Relaxed structures from a DFT study of interstitial Si in MgZn7Se8 (F-43m)

They can include metastable forms and reference structures, such as a clean host or a free molecule. Learned potentials proposed many of the starting structures, and made any amorphous part.

A periodic cell (Mg8Se64SiZn56, charge +2), relaxed in r2SCAN:
129
Lattice="-11.4043 0 11.4043 0 11.4043 11.4043 -11.4043 11.4043 0" pbc="T T T"
Zn -2.841 2.842 0.016
Mg -5.698 5.69 0.012
Zn -11.365 8.598 2.84
Zn -8.587 11.374 2.833
Zn -2.853 0.013 2.862
Zn -5.691 2.841 2.864
Zn -0.011 2.848 2.856
Zn -8.534 5.681 2.862
Zn -2.845 5.692 2.86
Zn -5.685 8.53 2.862
Se -4.272 4.268 4.281
Se -7.129 7.122 4.276
Se -9.96 9.968 4.299
Se -12.826 12.823 4.284
Zn -8.541 2.835 5.709
Zn -2.852 2.845 5.692
Zn -5.701 5.695 5.691
Mg 0.001 5.703 5.702
Zn -8.537 8.536 5.722
Zn -14.265 8.599 5.746
Zn -11.401 11.41 5.699
Zn -8.585 14.273 5.735
Mg -11.344 5.661 5.767
Mg -5.673 11.34 5.764
Se -7.131 4.278 7.12
Se -4.282 7.13 7.114
Se -12.799 9.966 7.14
Se -9.957 12.805 7.136
Se -9.909 7.149 7.196
Se -7.152 9.905 7.199
Se -15.638 12.847 7.153
Se -12.852 15.631 7.15
Zn -5.722 2.826 8.498
Zn -2.822 5.728 8.484
Zn -14.271 11.362 8.506
Zn -11.355 14.273 8.503
Zn -11.395 2.834 8.572
Zn -14.252 5.686 8.578
Zn -8.519 5.699 8.586
Zn -11.383 8.534 8.571
Zn -5.693 8.523 8.587
Zn -8.534 11.386 8.571
Zn -2.84 11.406 8.566
Zn -5.688 14.252 8.578
Se -12.735 12.737 9.85
Se -15.626 15.631 9.858
Se -9.986 4.281 9.979
Se -12.832 7.126 9.981
Se -7.099 7.101 10.003
Se -9.904 9.904 9.952
Se -15.67 9.977 9.989
Se -4.283 9.992 9.978
Se -18.556 12.848 9.958
Se -7.13 12.832 9.983
Se -9.976 15.671 9.988
Se -12.855 18.559 9.954
Zn -14.149 14.138 11.057
Zn -17.203 11.355 11.308
Zn -11.338 17.227 11.287
Zn -8.613 2.829 11.389
Zn -11.417 5.7 11.411
Zn -19.95 8.549 11.4
Zn -14.251 8.531 11.422
Zn -8.516 8.52 11.412
Zn -2.827 8.625 11.385
Mg -11.339 11.331 11.436
Zn -5.702 11.421 11.414
Zn -8.535 14.248 11.425
Mg -11.403 22.803 11.403
Mg -17.052 17.039 11.462
Se -12.827 4.27 12.838
Se -9.989 7.131 12.826
Se -18.519 9.977 12.842
Se -7.133 9.989 12.828
Se -4.272 12.826 12.84
Se -9.978 18.522 12.845
Se -15.643 7.148 12.872
Se -12.865 9.936 12.867
Se -21.361 12.85 12.876
Se -15.638 12.876 12.856
Se -9.947 12.862 12.867
Se -18.652 15.633 12.88
Se -12.879 15.637 12.856
Se -7.153 15.635 12.876
Se -15.64 18.65 12.869
Se -12.853 21.36 12.883
Si -15.361 15.39 13.091
Zn -8.614 5.725 14.278
Zn -11.402 8.543 14.27
Zn -5.723 8.613 14.278
Zn -14.205 11.362 14.305
Zn -8.546 11.405 14.267
Zn -11.373 14.19 14.32
Zn -17.41 14.189 14.37
Zn -14.194 17.443 14.378
Se -15.646 9.939 15.646
Se -15.647 15.648 15.641
Se -9.941 15.636 15.649
Se -12.861 7.155 15.651
Se -9.976 9.974 15.68
Se -12.814 12.799 15.709
Se -7.157 12.857 15.652
Se -21.357 15.634 15.659
Se -18.553 18.552 15.661
Se -15.635 21.354 15.663
Se -18.632 12.757 15.752
Se -12.748 18.643 15.765
Zn -14.241 8.544 17.108
Zn -8.571 8.571 17.122
Zn -11.379 11.377 17.133
Mg -17.113 22.802 17.109
Zn -14.196 14.197 17.161
Zn -17.201 17.205 17.16
Se -12.832 9.974 18.537
Se -9.976 12.826 18.537
Se -18.52 15.671 18.535
Se -15.668 18.522 18.536
Se -15.649 12.863 18.574
Se -12.862 15.64 18.582
Se -21.348 18.559 18.568
Se -18.562 21.342 18.571
Zn -11.384 8.575 19.937
Zn -8.571 11.386 19.94
Zn -19.952 17.117 19.96
Zn -17.113 19.954 19.965
Se -12.86 12.858 21.359
Se -15.64 15.638 21.365
Se -18.557 18.557 21.359
Se -21.345 21.342 21.357

A periodic cell (Mg4Se32SiZn28, charge +2), relaxed in r2SCAN with forces of up to 0.15 eV/Å left:
65
Lattice="0 11.4043 0 -11.4043 0 0 0 0 11.4043" pbc="T T T"
Mg -5.712 5.723 0.018
Se -4.279 1.433 1.423
Se -1.43 4.287 1.431
Se -9.982 7.135 1.418
Se -7.13 9.983 1.424
Se -1.446 9.977 1.444
Si -1.465 1.443 1.478
Se -9.964 1.458 1.462
Se -7.166 4.233 1.451
Se -4.229 7.176 1.458
Zn -8.528 5.729 2.824
Zn -5.738 8.521 2.833
Zn -5.734 2.896 2.894
Zn -2.896 5.733 2.894
Zn -11.367 8.545 2.882
Zn -8.542 11.366 2.885
Zn -11.281 2.981 2.981
Zn -2.997 11.252 2.972
Se -7.169 1.461 4.231
Se -1.46 7.176 4.227
Se -1.433 1.428 4.272
Se -9.874 4.308 4.303
Se -4.288 4.291 4.286
Se -7.125 7.118 4.268
Se -4.316 9.869 4.313
Se -9.962 9.965 4.29
Mg -5.72 0.028 5.718
Zn -8.532 2.83 5.735
Zn -2.898 2.897 5.734
Zn -5.722 5.712 5.719
Mg -0.02 5.725 5.713
Zn -8.531 8.527 5.715
Zn -2.835 8.521 5.736
Zn -11.365 11.358 5.729
Se -9.982 1.419 7.131
Se -7.121 4.266 7.121
Se -9.935 7.148 7.148
Se -4.27 7.119 7.122
Se -7.144 9.937 7.143
Se -1.424 9.982 7.129
Se -4.233 1.461 7.168
Se -1.454 4.234 7.163
Zn -5.735 2.831 8.533
Zn -11.37 2.88 8.544
Zn -8.53 5.708 8.529
Zn -2.829 5.729 8.527
Zn -11.403 8.516 8.518
Zn -5.714 8.528 8.531
Zn -8.516 11.399 8.516
Zn -2.885 11.367 8.54
Se -4.299 4.304 9.876
Se -7.147 7.147 9.934
Se -9.858 9.861 9.858
Se -7.134 1.42 9.981
Se -1.46 1.457 9.955
Se -9.964 4.293 9.961
Se -1.421 7.134 9.98
Se -4.29 9.966 9.962
Zn -2.97 2.974 11.276
Mg -11.258 11.287 11.253
Zn -8.55 2.88 11.369
Zn -11.366 5.722 11.365
Zn -8.517 8.516 11.402
Zn -2.883 8.544 11.365
Zn -5.731 11.359 11.362

A periodic cell (Mg4Se32SiZn28, charge +4), relaxed in r2SCAN:
65
Lattice="0 11.4043 0 -11.4043 0 0 0 0 11.4043" pbc="T T T"
Mg -11.398 11.397 0.028
Zn -5.592 0.001 0.119
Zn -2.802 2.876 0.148
Zn -11.372 5.795 0.116
Zn -8.519 8.591 0.145
Si -5.491 5.898 0.214
Se -6.931 4.467 1.365
Se -4.224 1.459 1.499
Se -1.35 4.314 1.474
Se -9.927 7.168 1.497
Se -4.187 7.2 1.517
Se -7.076 10.028 1.477
Se -1.422 9.959 1.524
Se -9.965 1.413 1.605
Zn -2.773 0.036 2.921
Zn -5.578 2.877 2.928
Zn -8.517 5.816 2.925
Zn -11.357 8.597 2.926
Zn -11.384 2.904 2.954
Zn -2.739 5.657 2.958
Zn -5.731 8.645 2.966
Zn -8.48 11.396 2.962
Se -7.094 1.525 4.267
Se -1.367 1.463 4.345
Se -9.861 4.292 4.262
Se -4.225 4.317 4.346
Se -7.064 7.152 4.347
Se -1.434 7.206 4.267
Se -4.166 9.947 4.261
Se -9.924 10.006 4.346
Zn -8.579 2.813 5.688
Zn -2.754 2.92 5.734
Mg -0.007 5.721 5.7
Zn -5.575 5.802 5.735
Zn -8.465 8.623 5.732
Mg -5.659 11.368 5.693
Zn -11.364 0.018 5.754
Zn -2.779 8.596 5.752
Se -4.099 1.401 7.125
Se -9.967 7.274 7.131
Se -9.938 1.455 7.182
Se -7.072 4.301 7.17
Se -4.211 7.182 7.185
Se -1.363 10.007 7.19
Se -1.443 4.301 7.259
Se -7.091 9.946 7.258
Zn -5.826 2.462 8.212
Zn -8.875 5.577 8.241
Zn -0.028 2.817 8.555
Zn -2.796 5.819 8.602
Zn -11.378 8.613 8.642
Zn -5.578 8.593 8.607
Zn -8.578 11.366 8.553
Zn -2.751 11.398 8.643
Mg -7.088 4.256 9.945
Se -7.089 1.459 10.035
Se -1.457 1.534 10.024
Se -9.923 4.298 10.03
Se -1.359 7.154 10.045
Se -9.857 9.933 10.022
Se -4.23 10.028 10.04
Se -4.335 4.471 10.194
Se -6.922 7.044 10.19
Zn -8.811 2.587 11.389
Zn -2.738 8.653 11.385

A periodic cell (Mg4Se32SiZn28, charge +4), relaxed in r2SCAN with forces of up to 0.13 eV/Å left:
65
Lattice="0 11.4043 0 -11.4043 0 0 0 0 11.4043" pbc="T T T"
Si -5.678 0.185 0
Mg -5.687 5.554 0.003
Zn -8.593 2.924 0.088
Zn -2.669 8.572 0.095
Se -6.994 10.172 1.308
Se -4.329 1.464 1.359
Se -1.434 4.295 1.395
Se -9.989 7.169 1.437
Se -4.258 7.199 1.434
Se -9.985 1.519 1.458
Se -7.197 4.29 1.495
Se -1.421 10.034 1.48
Zn -2.794 0.023 2.893
Zn -5.798 2.921 2.893
Zn -0.014 2.92 2.879
Zn -8.583 5.747 2.882
Zn -0.013 8.591 2.852
Zn -2.731 5.59 2.964
Zn -5.598 8.55 3.035
Zn -8.777 0.245 3.059
Se -1.478 7.211 4.215
Se -7.163 1.502 4.272
Se -1.429 1.488 4.271
Se -9.949 4.295 4.251
Se -4.301 4.297 4.254
Se -7.14 7.183 4.272
Se -10.004 10.002 4.286
Se -4.204 10.026 4.259
Zn -11.402 0.07 5.714
Mg -5.683 0.054 5.696
Zn -8.578 2.902 5.706
Zn -2.819 2.936 5.688
Zn -5.702 5.74 5.683
Mg -11.402 5.773 5.686
Zn -8.569 8.594 5.69
Zn -2.84 8.594 5.686
Se -9.958 1.482 7.144
Se -4.229 1.527 7.116
Se -7.102 4.292 7.121
Se -1.437 4.306 7.146
Se -4.254 7.169 7.102
Se -7.188 10.027 7.116
Se -1.42 10.011 7.107
Se -9.934 7.218 7.162
Zn -5.858 8.478 8.302
Zn -2.667 0.232 8.355
Zn -8.709 5.564 8.393
Zn -8.584 0.013 8.515
Zn -11.39 2.921 8.524
Zn -5.613 2.924 8.509
Zn -2.811 5.754 8.517
Zn -0.008 8.595 8.529
Se -1.421 1.515 9.927
Se -4.195 4.291 9.894
Se -9.967 10.016 9.905
Se -7.047 1.453 10.043
Se -9.971 4.3 10.004
Se -7.153 7.165 9.954
Se -1.427 7.195 9.958
Se -4.371 10.177 10.078
Zn -2.807 2.923 11.305
Zn -8.767 8.512 11.279
Mg -11.395 0.055 11.389
Zn -0.021 5.751 11.395
Zn -5.704 8.511 11.365

A periodic cell (Mg4Se32SiZn28, charge +4), relaxed in r2SCAN with forces of up to 0.13 eV/Å left:
65
Lattice="0 11.4043 0 -11.4043 0 0 0 0 11.4043" pbc="T T T"
Zn -5.755 0.072 0.105
Zn -8.556 2.88 0.09
Zn -2.95 2.887 0.121
Mg -5.702 5.702 0.076
Zn 0 5.705 0.097
Zn -8.572 8.54 0.099
Zn -2.785 8.519 0.11
Mg -11.4 11.375 0.072
Se -9.946 1.446 1.496
Se -4.327 1.458 1.505
Se -7.168 4.262 1.531
Se -1.466 4.284 1.474
Se -9.995 7.131 1.504
Se -4.232 7.179 1.524
Se -1.435 9.929 1.527
Se -7.139 10.004 1.484
Zn -11.249 3.018 2.741
Zn -2.873 11.402 2.728
Zn -5.878 8.405 2.785
Zn -8.568 0.018 2.939
Zn -5.761 2.883 2.939
Zn -8.564 5.714 2.908
Zn -2.867 5.704 2.947
Zn -11.397 8.525 2.932
Se -7.179 1.478 4.324
Se -1.407 1.475 4.286
Se -9.948 4.266 4.311
Se -1.468 7.172 4.328
Se -4.252 9.962 4.301
Se -4.305 4.276 4.358
Se -7.151 7.123 4.373
Se -9.989 9.967 4.353
Zn -2.751 11.358 5.601
Zn -11.18 0.167 5.677
Zn -2.755 3.037 5.719
Zn -3.012 8.344 5.723
Zn -8.564 2.88 5.753
Zn -5.738 5.684 5.781
Mg -0.005 5.706 5.77
Zn -8.581 8.543 5.791
Mg -5.859 11.342 5.764
Se -9.942 1.467 7.233
Se -7.151 4.276 7.194
Se -9.949 7.141 7.23
Se -4.336 7.09 7.245
Se -4.136 1.327 7.304
Se -1.45 4.271 7.269
Se -7.209 9.919 7.261
Se -1.531 10.08 7.326
Zn -11.377 2.89 8.587
Zn -2.879 5.691 8.633
Zn -5.797 8.497 8.592
Zn -8.576 11.377 8.632
Zn -8.576 5.685 8.653
Si -2.867 11.384 8.72
Zn -5.891 2.99 8.784
Zn -11.224 8.344 8.836
Se -1.569 1.4 9.964
Se -4.25 4.232 10.003
Se -7.18 7.16 10.044
Se -9.941 9.948 10.033
Se -4.228 10.05 10.007
Se -7.168 1.409 10.051
Se -10.015 4.261 10.07
Se -1.459 7.097 10.057

A periodic cell (Mg8Se64SiZn56), relaxed in r2SCAN:
129
Lattice="-11.4043 0 11.4043 0 11.4043 11.4043 -11.4043 11.4043 0" pbc="T T T"
Mg -0.092 0.072 0.03
Zn -8.728 8.688 0.095
Zn -8.534 5.714 2.833
Zn -11.379 8.59 2.818
Zn -2.881 0.03 2.863
Se -9.935 9.999 4.235
Se -4.296 4.276 4.253
Se -7.111 7.139 4.251
Se -12.827 12.842 4.264
Mg -0.085 5.67 5.647
Zn -14.019 8.623 5.56
Zn -2.885 2.837 5.672
Mg -11.377 5.7 5.689
Zn -5.706 5.707 5.69
Zn -8.535 8.568 5.678
Zn -2.885 8.56 5.686
Zn -11.326 11.454 5.654
Se -7.116 4.267 7.119
Se -4.29 7.132 7.121
Se -9.909 7.158 7.144
Se -12.713 10.028 7.098
Se -7.151 9.956 7.147
Se -9.943 12.853 7.107
Se -12.91 15.626 7.143
Se -15.659 12.824 7.151
Zn -2.872 5.702 8.549
Zn -11.332 8.568 8.545
Zn -0.069 8.564 8.534
Zn -8.528 11.426 8.54
Zn -14.079 11.527 8.478
Zn -17.095 14.251 8.544
Zn -11.412 14.254 8.502
Zn -8.811 16.922 8.484
Zn -8.672 0.075 8.636
Zn -11.38 2.83 8.573
Zn -14.064 5.623 8.553
Zn -8.536 5.693 8.554
Zn -5.712 8.565 8.557
Zn -15.938 8.553 8.684
Se -7.147 7.153 9.948
Se -15.649 15.637 9.943
Se -9.946 4.255 9.983
Se -12.739 7.124 9.994
Se -9.893 9.951 9.95
Se -4.286 9.992 9.978
Se -18.525 12.82 9.967
Se -7.11 12.847 9.977
Se -12.785 12.913 9.959
Se -10.093 15.605 10.033
Se -12.865 18.542 9.981
Se -15.296 10.231 10.168
Zn -11.354 5.681 11.421
Zn -8.527 8.54 11.424
Zn -2.873 8.573 11.424
Zn -17.087 11.433 11.394
Mg -11.357 11.41 11.402
Zn -5.713 11.41 11.409
Zn -19.928 14.258 11.427
Zn -14.236 14.263 11.405
Zn -8.54 14.262 11.398
Mg -17.095 17.102 11.425
Zn -11.461 17.118 11.42
Zn -14.096 8.534 11.486
Se -12.845 4.286 12.811
Se -15.673 7.187 12.779
Se -18.521 9.989 12.789
Se -7.109 9.976 12.848
Se -15.667 12.845 12.826
Se -4.291 12.853 12.825
Se -12.846 15.685 12.848
Se -7.143 15.667 12.836
Se -10.007 18.526 12.844
Se -9.948 7.108 12.851
Se -12.78 9.963 12.91
Se -21.352 12.872 12.854
Se -9.915 12.877 12.869
Se -18.537 15.631 12.881
Se -15.638 18.564 12.882
Se -12.895 21.376 12.883
Zn -11.413 2.862 14.236
Zn -14.31 5.708 14.204
Zn -17.093 8.57 14.228
Zn -19.917 11.441 14.235
Zn -14.237 11.425 14.24
Zn -11.391 14.272 14.243
Zn -11.393 8.513 14.261
Zn -8.539 11.415 14.25
Zn -5.73 14.248 14.256
Zn -16.991 14.329 14.311
Zn -19.926 17.079 14.273
Zn -14.307 17.054 14.319
Zn -17.082 19.951 14.279
Se -12.757 18.544 15.548
Se -12.924 7.154 15.609
Se -15.652 9.962 15.619
Se -10.059 10.033 15.63
Se -18.529 12.883 15.613
Se -21.363 15.646 15.639
Se -9.906 15.645 15.631
Se -7.134 12.82 15.688
Se -12.844 12.863 15.664
Se -18.572 18.574 15.675
Se -15.631 21.35 15.682
Se -15.752 15.783 15.763
Zn -8.742 8.522 16.97
Zn -14.312 14.333 17.026
Mg -17.1 11.428 17.096
Zn -11.467 11.433 17.089
Zn -19.932 14.256 17.059
Zn -8.544 14.25 17.099
Mg -17.142 22.708 17.182
Zn -17.625 17.776 17.804
Se -15.18 18.42 18.322
Se -12.875 9.997 18.518
Se -9.997 12.836 18.514
Se -15.649 12.902 18.543
Se -12.773 15.568 18.532
Se -21.47 18.54 18.528
Se -18.604 15.646 18.572
Se -18.872 21.347 18.555
Si -18.031 19.341 19.551
Zn -14.295 11.437 19.945
Zn -17.094 14.278 19.946
Se -12.92 12.907 21.347
Se -15.665 15.736 21.312
Se -21.476 21.401 21.368
Se -19.053 18.444 21.461
Mg -17.184 17.18 22.722
Zn -14.315 14.31 22.789

A periodic cell (Mg8Se64SiZn56), relaxed in r2SCAN:
129
Lattice="-11.4043 0 11.4043 0 11.4043 11.4043 -11.4043 11.4043 0" pbc="T T T"
Zn -8.541 5.699 2.845
Zn -5.702 2.847 2.854
Zn -11.368 8.526 2.877
Se -4.337 4.377 4.249
Se -7.099 7.114 4.257
Se -9.825 9.853 4.259
Si -12.106 12.777 4.255
Se -14.221 12.395 4.753
Zn -8.516 2.843 5.708
Mg -11.378 5.692 5.7
Zn -5.73 5.743 5.725
Zn -8.473 8.48 5.736
Zn -14.234 8.563 5.679
Zn -11.128 11.305 5.748
Mg -16.993 11.4 5.7
Zn -3.207 3.095 5.958
Se -4.249 7.127 7.134
Se -12.802 10 7.095
Se -7.143 4.304 7.155
Se -9.947 7.163 7.167
Se -7.122 9.925 7.178
Se -9.862 12.832 7.222
Se -12.85 15.632 7.17
Se -15.825 12.914 7.399
Zn -11.383 2.857 8.544
Zn -14.243 5.716 8.537
Zn -17.093 8.566 8.54
Zn -11.425 8.579 8.523
Zn -19.94 11.396 8.549
Zn -14.231 11.427 8.536
Zn -8.576 5.722 8.568
Zn -5.673 8.538 8.572
Zn -8.491 11.373 8.606
Zn -11.378 14.225 8.573
Zn -14.232 17.122 8.57
Zn -5.829 2.929 8.72
Se -9.95 9.938 9.937
Se -9.978 4.28 9.989
Se -12.827 7.149 9.953
Se -7.156 7.16 9.95
Se -15.658 9.985 9.962
Se -4.245 9.973 9.98
Se -18.584 12.815 10.042
Se -7.107 12.841 9.98
Se -12.846 12.861 9.957
Se -15.625 15.678 9.976
Se -9.962 15.684 9.97
Se -12.799 18.539 9.98
Zn -8.564 2.861 11.426
Mg -17.096 5.703 11.398
Zn -11.406 5.741 11.367
Mg -5.705 5.703 11.41
Zn -8.576 8.543 11.387
Zn -19.936 8.557 11.394
Zn -14.241 8.57 11.389
Mg -22.783 11.424 11.41
Zn -17.078 11.406 11.396
Mg -11.381 11.404 11.411
Zn -5.728 11.383 11.364
Zn -14.237 14.262 11.407
Zn -8.544 14.258 11.401
Zn -11.383 17.103 11.402
Zn -14.223 19.959 11.401
Se -4.329 12.853 12.733
Se -12.86 4.341 12.772
Se -9.979 7.119 12.826
Se -15.64 7.18 12.842
Se -18.502 9.975 12.814
Se -7.143 9.954 12.803
Se -15.663 12.835 12.827
Se -12.802 15.676 12.831
Se -15.62 18.539 12.832
Se -9.959 18.53 12.817
Se -12.847 9.946 12.861
Se -21.313 12.866 12.857
Se -9.915 12.856 12.869
Se -18.558 15.648 12.868
Se -7.151 15.648 12.855
Se -12.835 21.358 12.891
Zn -3.177 11.176 14.042
Zn -11.416 2.968 14.144
Zn -14.245 5.757 14.248
Zn -5.826 8.391 14.178
Zn -17.088 8.563 14.248
Zn -19.918 11.399 14.246
Zn -14.234 11.414 14.247
Zn -14.234 17.106 14.247
Zn -8.568 5.684 14.25
Zn -11.382 8.565 14.253
Zn -8.515 11.404 14.265
Zn -17.093 14.259 14.253
Zn -11.374 14.257 14.252
Se -12.841 7.173 15.649
Se -15.629 9.952 15.642
Se -18.545 12.863 15.65
Se -12.84 18.55 15.646
Se -15.812 21.113 15.587
Se -9.953 9.981 15.682
Se -12.808 12.835 15.675
Se -7.109 12.845 15.668
Se -9.913 15.637 15.652
Se -21.325 15.655 15.651
Se -15.662 15.682 15.672
Se -18.584 18.471 15.7
Zn -14.238 8.566 17.101
Mg -17.09 11.399 17.109
Zn -11.38 11.412 17.1
Zn -19.931 14.256 17.115
Zn -14.234 14.265 17.097
Mg -22.796 17.102 17.094
Zn -17.084 17.106 17.107
Zn -19.941 19.963 17.12
Se -12.811 9.983 18.528
Se -9.954 12.829 18.531
Se -18.509 15.686 18.532
Se -15.663 18.54 18.523
Se -15.629 12.866 18.556
Se -12.846 15.649 18.564
Se -21.346 18.56 18.564
Se -18.54 21.365 18.551
Zn -14.235 11.414 19.947
Zn -17.089 14.259 19.948
Zn -19.939 17.114 19.952
Zn -22.786 19.966 19.951
Se -12.838 12.863 21.341
Se -15.638 15.66 21.331
Se -18.545 18.568 21.342
Se -21.342 21.35 21.354
Zn -14.239 14.266 22.764

A periodic cell (Mg4Se32SiZn28), relaxed in r2SCAN with forces of up to 0.19 eV/Å left:
65
Lattice="0 11.4043 0 -11.4043 0 0 0 0 11.4043" pbc="T T T"
Mg -11.395 0.042 0.023
Zn -8.515 2.817 0.005
Zn -11.368 5.665 0.009
Mg -5.684 5.67 0.012
Zn -2.733 8.502 0.042
Zn -8.694 8.584 0.121
Se -4.271 1.447 1.402
Se -1.398 4.259 1.427
Se -4.221 7.155 1.42
Se -7.1 9.967 1.379
Se -9.881 1.442 1.482
Se -7.128 4.194 1.478
Se -10.018 7.088 1.5
Se -1.432 9.973 1.463
Zn -2.851 0.029 2.819
Zn -11.371 2.826 2.845
Zn -2.849 5.675 2.82
Zn -5.676 8.547 2.817
Zn -0.024 8.567 2.821
Zn -8.457 0.012 2.882
Zn -5.705 2.8 2.892
Zn -8.515 5.668 2.853
Se -9.885 4.195 4.229
Se -1.408 7.119 4.161
Se -4.203 9.931 4.177
Se -10.016 10.003 4.171
Se -7.028 1.354 4.334
Se -1.423 1.436 4.257
Se -4.278 4.285 4.254
Se -7.112 7.143 4.265
Mg -11.396 5.651 5.635
Zn -8.707 8.511 5.571
Zn -2.717 8.589 5.576
Zn -11.359 0.025 5.66
Zn -8.467 2.803 5.668
Zn -2.85 2.873 5.668
Zn -5.666 5.735 5.694
Mg -5.587 11.178 5.919
Se -3.991 7.043 6.995
Se -7.608 10.069 7.01
Se -10.011 1.508 7.089
Se -1.435 4.231 7.123
Se -7.09 4.294 7.106
Se -9.982 7.11 7.118
Se -1.335 9.997 7.086
Se -4.197 1.511 7.165
Si -4.773 9.257 7.909
Zn -2.696 0.112 8.495
Zn -5.671 2.874 8.544
Zn -0.012 2.875 8.522
Zn -8.689 5.551 8.463
Zn -11.371 8.551 8.528
Zn -8.695 0.108 8.583
Zn -2.747 5.659 8.578
Zn -6.611 8.363 8.77
Se -7.099 1.415 9.942
Se -4.22 4.268 9.933
Se -1.394 1.532 9.965
Se -10.001 4.191 9.991
Se -1.35 7.11 9.978
Se -9.978 9.956 9.973
Se -3.945 10.132 10.095
Se -7.56 6.858 10.204
Zn -2.84 2.871 11.403
Zn -5.664 11.403 11.373

A periodic cell (Mg8Se64SiZn56, charge +1, atomic moments summing to 0.6 μB), relaxed in r2SCAN:
129
Lattice="-11.4043 0 11.4043 0 11.4043 11.4043 -11.4043 11.4043 0" pbc="T T T"
Zn -8.534 5.709 2.852
Se -12.8 12.799 4.234
Se -4.279 4.27 4.277
Se -7.113 7.124 4.297
Se -9.968 9.969 4.265
Zn -2.743 2.882 5.602
Zn -5.655 5.724 5.696
Zn -8.553 8.563 5.703
Zn -11.381 11.404 5.693
Mg -5.699 11.4 5.701
Se -7.317 4.288 7.053
Se -4.256 7.13 7.141
Se -10.012 7.201 7.125
Se -12.802 9.944 7.098
Se -15.454 12.773 7.06
Se -9.961 12.822 7.12
Se -12.795 15.649 7.121
Se -7.158 9.943 7.154
Zn -2.618 5.869 8.468
Zn -2.863 11.403 8.548
Zn -8.682 5.816 8.581
Zn -11.422 8.565 8.576
Zn -5.705 8.575 8.555
Zn -14.155 11.322 8.577
Zn -8.547 11.4 8.554
Zn -11.362 14.255 8.553
Zn -5.704 14.255 8.552
Zn -16.053 14.361 8.628
Si -6.843 3.609 9.314
Se -7.173 7.18 9.93
Se -9.932 9.931 9.945
Se -10.062 4.299 9.997
Se -12.861 7.145 9.986
Se -15.683 9.986 9.966
Se -4.279 9.974 9.979
Se -18.742 12.755 9.988
Se -12.799 12.824 9.951
Se -7.127 12.824 9.976
Se -9.956 15.681 9.981
Se -12.726 18.625 10.006
Se -15.112 15.872 10.154
Mg -5.748 5.575 11.278
Zn -11.461 5.741 11.438
Zn -2.886 8.534 11.415
Zn -19.932 8.563 11.4
Zn -14.272 8.562 11.421
Zn -8.553 8.554 11.417
Zn -17.065 11.413 11.407
Mg -11.365 11.367 11.428
Zn -5.711 11.4 11.402
Mg -0.038 11.381 11.401
Zn -8.545 14.247 11.41
Zn -2.866 14.259 11.408
Zn -11.356 17.119 11.416
Mg -5.7 17.102 11.404
Zn -8.692 2.878 11.511
Zn -14.031 14.181 11.562
Se -12.858 4.283 12.841
Se -9.984 7.128 12.835
Se -18.513 10.004 12.82
Se -7.125 9.966 12.83
Se -15.664 12.847 12.825
Se -4.287 12.825 12.831
Se -15.715 18.508 12.803
Se -9.944 18.555 12.846
Se -15.664 7.165 12.865
Se -12.867 9.938 12.863
Se -21.416 12.824 12.903
Se -9.929 12.848 12.872
Se -18.581 15.625 12.88
Se -7.156 15.646 12.867
Se -12.733 15.711 12.923
Se -12.889 21.328 12.865
Zn -8.553 11.375 14.25
Zn -2.872 11.386 14.243
Zn -5.712 14.247 14.247
Zn -14.293 17.126 14.233
Zn -17.095 19.935 14.228
Zn -11.416 2.875 14.256
Zn -14.267 5.722 14.256
Zn -8.549 5.715 14.255
Zn -11.415 8.545 14.253
Zn -17.106 8.561 14.255
Zn -19.952 11.407 14.259
Zn -14.258 11.387 14.25
Zn -11.368 14.224 14.29
Zn -17.108 14.258 14.274
Zn -11.412 19.959 14.255
Se -12.866 7.155 15.646
Se -15.652 9.944 15.643
Se -7.171 12.849 15.642
Se -18.558 12.853 15.646
Se -21.331 15.642 15.631
Se -9.955 15.67 15.64
Se -12.889 18.568 15.628
Se -15.666 21.344 15.644
Se -9.989 9.962 15.669
Se -12.853 12.821 15.67
Se -15.683 15.681 15.676
Se -18.523 18.528 15.669
Zn -8.667 14.169 17.034
Mg -11.359 5.718 17.07
Zn -8.55 8.546 17.076
Zn -14.256 8.555 17.084
Zn -11.452 11.369 17.068
Mg -5.726 11.398 17.1
Zn -19.947 14.257 17.099
Zn -14.27 14.253 17.104
Zn -17.111 17.106 17.103
Mg -11.444 17.107 17.086
Zn -14.273 19.949 17.089
Se -12.85 9.969 18.524
Se -10.063 12.81 18.508
Se -18.529 15.677 18.528
Se -15.688 18.533 18.53
Se -15.655 12.859 18.562
Se -12.888 15.653 18.559
Se -21.328 18.57 18.551
Se -18.572 21.34 18.552
Zn -11.361 8.594 19.923
Zn -8.665 11.337 19.858
Zn -11.457 14.261 19.962
Zn -19.946 17.113 19.95
Zn -14.27 17.113 19.961
Zn -17.112 19.95 19.951
Se -15.653 15.646 21.349
Se -12.886 12.856 21.355
Se -18.555 18.567 21.35
Se -21.353 21.345 21.363
